aqueous [Ga(C3H4N2)3(H2O)3]³⁺, octahedral, singlet, ligand bound by 3 ring N, protonated at ring N ×3; ligand, in any protonation state: imidazole / ωB97M-V/SMD//B3LYP-D4 with no outer waters / HOMO energy -9.600 eV / LUMO energy (may be a diffuse state) 0.389 eV / continuum solvation energy -1513.8 kJ/mol / dipole moment (about the center of mass) 11.06 D